## LiBePdBr5 in Cm
r2SCAN+rVV10 results
mean atomic volume: 25.4 Å³ per atom

## Cl11Hg5Tl in C2/m
r2SCAN+rVV10 results
calculated density: 5.85 g/cm³
energy relative to competing phases: -2 meV/atom
atomization energy per atom: 2.10 eV/atom